{"formula": "Br4Rb2Se", "sg": "I4/mmm", "case": "+2% biaxial strain in (110), no Poisson relaxation", "xc": "DD-RSH-CAM", "calculated band gap [eV]": 4.46}
{"formula": "1T-NbTe2", "case": "under 0.5 GPa", "xc": "HSE06+D3(BJ)", "calculated band gap [eV]": 0.00, "measured": "NbTe2 (C2/m) at ambient pressure: band gap = 0 eV (a metal, no gap)"}
{"formula": "Hg2GeSiAs4", "sg": "I-42m", "xc": "DFT (LDA)", "calculated band gap [eV]": 0.00}
{"formula": "AuPd3Zn4", "sg": "P4/mmm", "xc": "DFT-PBEsol", "calculated band gap [eV]": 0.00}